Simulation summary

Calculations on an In atom (bonded to 3 C, and to O of the surface) of intact adsorbed (3-dimethylaminopropyl)dimethylindium on amorphous InGaZnO4 with 6.9 OH per nm² (coverage 0.86 per nm²) with r2SCAN+rVV10 (remark: one small patch, and a learned potential made the glass; the surface is metastable, as it has a lower form; partly dissociated, with a bond stretched by over 18%; a bond of the surface opens) yield a shortest In–C bond of 2.18 Å, a longest In–C bond of 2.21 Å, an In(adsorbate)-O(surface) bond distance of 2.26 Å and a height along the surface normal, measured from the adsorbate-free slab's topmost heavy atom of 2.0 Å.